- Ho2Cr2O7 (space group P1): r2SCAN+U density 7.22 g cm⁻³, energy relative to competing phases 34 meV atom⁻¹
- Fe21Ga7O40 (space group P-1, #2): r2SCAN+U density 5.12 g cm⁻³, energy relative to competing phases 32 meV atom⁻¹
- Li3TiN2 (space group Ia-3, #206): r²SCAN density 2.85 g cm⁻³, energy relative to competing phases 114 meV atom⁻¹, cohesive energy 4.12 eV per atom, density of states at the Fermi level 0.36 per eV per atom
- Cu5(BO3)Se (space group P2_1/c, #14): r2SCAN+rVV10 density 5.68 g cm⁻³, energy relative to competing phases 140 meV atom⁻¹, cohesive energy 4.63 eV per atom
- AuScGeO5 (space group P-1, #2): r²SCAN density 7.16 g cm⁻³, cohesive energy 4.99 eV per atom
- V3PdSb3 (space group P1, #1): r2SCAN+rVV10 density 7.69 g cm⁻³, cohesive energy 4.22 eV per atom, density of states at the Fermi level 0.548 per eV per atom
- Pd3B2 (space group Pmn2_1, #31): r²SCAN density 9.30 g cm⁻³, energy relative to competing phases 42 meV atom⁻¹, cohesive energy 5.14 eV per atom, density of states at the Fermi level 0.26 per eV per atom
- magnesium thioaluminate (space group Pna2_1, #33): r²SCAN density 2.19 g cm⁻³, energy relative to competing phases 9 meV atom⁻¹, cohesive energy 4.35 eV per atom
- ZrNiCu2 (space group Cm, #8): PBEsol density 8.50 g cm⁻³, density of states at the Fermi level 0.65 per eV per atom
- SrSn2 (space group R-3m, #166): r²SCAN density 5.29 g cm⁻³, energy relative to competing phases 13 meV atom⁻¹, cohesive energy 3.36 eV per atom, density of states at the Fermi level 0.12 per eV per atom
- Mn5Co2Al (space group P4/nmm, #129): r²SCAN density 6.73 g cm⁻³, energy relative to competing phases -3 meV atom⁻¹, cohesive energy 3.90 eV per atom, density of states at the Fermi level 0.35 per eV per atom
- NaZnSiO3(OH) (space group P2_12_12_1, #19): r²SCAN density 3.27 g cm⁻³, energy relative to competing phases -5 meV atom⁻¹, cohesive energy 4.78 eV per atom
- Ti2Ta3Nb4WS16 (space group P-6m2, #187): r2SCAN+rVV10 density 6.03 g cm⁻³, cohesive energy 5.97 eV per atom, density of states at the Fermi level 0.233 per eV per atom
- NiMnTi2N4 (space group I-4m2, #119): r²SCAN density 5.90 g cm⁻³, energy relative to competing phases 72 meV atom⁻¹, cohesive energy 5.62 eV per atom, density of states at the Fermi level 0.35 per eV per atom
- Ti8MnPd3In4 (space group P4/mmm, #123): r²SCAN density 7.23 g cm⁻³, energy relative to competing phases 85 meV atom⁻¹, cohesive energy 4.21 eV per atom, density of states at the Fermi level 0.63 per eV per atom
- MgBeO2 (space group Pmn2_1, #31): r²SCAN density 3.27 g cm⁻³, energy relative to competing phases 99 meV atom⁻¹, cohesive energy 5.67 eV per atom
- CuPI5 (space group P3, #143): r2SCAN+rVV10 density 4.68 g cm⁻³, energy relative to competing phases 68 meV atom⁻¹, cohesive energy 2.18 eV per atom
- CaTa2Ni4 (space group I4/mmm, #139): r²SCAN density 9.64 g cm⁻³, energy relative to competing phases 62 meV atom⁻¹, cohesive energy 5.44 eV per atom, density of states at the Fermi level 0.50 per eV per atom
- Co3Ge (space group P4/mmm, #123): r²SCAN density 8.97 g cm⁻³, energy relative to competing phases 53 meV atom⁻¹, cohesive energy 4.51 eV per atom, density of states at the Fermi level 0.58 per eV per atom
- Al(H2PO4)3 (space group R3c): r2SCAN+rVV10 density 2.21 g cm⁻³, energy relative to competing phases 0 meV atom⁻¹, cohesive energy 4.84 eV per atom; vs observed: density = 2.19 g/cm³ (hexagonal, anhydrous)
- Rh3Zn9As7 (space group P1, #1), spin polarization neglected: r2SCAN+rVV10 density 7.20 g cm⁻³, cohesive energy 3.07 eV per atom, density of states at the Fermi level 0.193 per eV per atom
- L12-ordered CoNi3: r²SCAN density 9.16 g cm⁻³, energy relative to competing phases 29 meV atom⁻¹, cohesive energy 4.66 eV per atom, density of states at the Fermi level 1.27 per eV per atom
- MgReN3 (space group C2/c, #15): r²SCAN density 6.25 g cm⁻³, cohesive energy 5.13 eV per atom
- AuSb4P5 (space group P2/m, #10): r2SCAN+rVV10 density 5.59 g cm⁻³, energy relative to competing phases 160 meV atom⁻¹, cohesive energy 3.15 eV per atom, density of states at the Fermi level 0.12 per eV per atom